{"formula": "rutile CoF2", "case": "-3% biaxial strain parallel to (001)", "xc": "PET-OMat-S (machine-learned potential)", "strain energy [meV atom⁻¹]": 9.690, "mean in-plane stress σ∥ (positive = tensile) [GPa]": -4.419}
{"formula": "tetragonal BaSrTa2O6", "sg": "#123", "case": "ε = +1.6% along [100], all other strain components zero", "xc": "DFT-PBEsol", "strain energy [meV atom⁻¹]": 3.314, "tension-positive uniaxial stress [GPa]": 5.303}
{"formula": "SiO2", "sg": "P6322", "case": "+2.4% biaxial strain in the (0001) plane", "xc": "DFT-PBEsol", "strain energy [meV atom⁻¹]": 2.864, "mean in-plane stress σ∥ (positive = tensile) [GPa]": 1.284}
{"formula": "rock-salt TlBr", "sg": "Fm-3m", "case": "+2.4% uniaxial strain along [001], other dimensions held", "xc": "DFT-PBE", "strain energy [meV atom⁻¹]": 2.105, "tension-positive uniaxial stress [GPa]": 0.686}
{"formula": "TiNbMo2", "sg": "Imm2", "case": "-1.6% uniaxial strain along [100]", "xc": "PET-OMat-S (machine-learned potential)", "strain energy [meV atom⁻¹]": 2.954, "tension-positive uniaxial stress [GPa]": -3.599}
{"formula": "NaTlSb2Se4", "sg": "C2/m", "case": "+1% uniaxial strain along [001]", "xc": "DFT-PBE", "strain energy [meV atom⁻¹]": 0.358, "tension-positive uniaxial stress [GPa]": 0.397}
{"formula": "2H-AlN", "case": "uniaxially strained by -1% along [11-20]", "xc": "DFT-PBE", "strain energy [meV atom⁻¹]": 1.106, "tension-positive uniaxial stress [GPa]": -3.271}
{"formula": "rhombohedral GaAl3O6", "sg": "#146", "case": "ε = +4.5% along [0001], all other strain components zero", "xc": "DFT-PBEsol", "strain energy [meV atom⁻¹]": 22.27, "tension-positive uniaxial stress [GPa]": 18.00}
{"formula": "Zn6S5Te", "sg": "Cm", "case": "+2% uniaxial strain along [100]", "xc": "Stillinger-Weber (force field)", "strain energy [meV atom⁻¹]": 2.188, "tension-positive uniaxial stress [GPa]": 1.629}
{"formula": "tetragonal Ge3Sn", "sg": "#115", "case": "+1% biaxial strain parallel to (100)", "xc": "MACE-MPA-0 (machine-learned potential)", "strain energy [meV atom⁻¹]": 1.610, "mean in-plane stress σ∥ (positive = tensile) [GPa]": 0.975}
{"formula": "orthorhombic Mg3FeF8", "sg": "#65", "case": "[010], [100] shear strain component = +1.8%", "xc": "MACE-MPA-0 (machine-learned potential)", "strain energy [meV atom⁻¹]": 0.279, "tangential stress [GPa]": 0.420}
{"formula": "trigonal TiMoCN", "sg": "#156", "case": "-3.6% biaxial strain parallel to (10-10)", "xc": "DFT-PBEsol", "strain energy [meV atom⁻¹]": 62.17, "mean in-plane stress σ∥ (positive = tensile) [GPa]": -28.59}